Simulation summary

La₂GdO₄ (P6₃/mmc, #194) by r2SCAN => magnetic moment per atom 0.00 μB/atom
Ca₂Au₂O₃ (Pmma, #51) by r2SCAN => magnetic moment per atom 0.00 μB/atom
NbSbSe4 (P2/m) by r²SCAN+rVV10 => magnetic moment per atom 0.00 μB/atom
Zr2FeNi (Pmma) by r2SCAN (remark: the magnetic order is undecided) => magnetic moment per atom 0.38 μB/atom